First-principles data

crystal & functional & shortest C-Cu distance (adsorbate C, surface Cu) [angstrom] & adsorbate C–H bond length [angstrom] \\
\hline
CH3 on the (111) surface of copper & rev-vdW-DF2 & 2.23 & 1.11 \\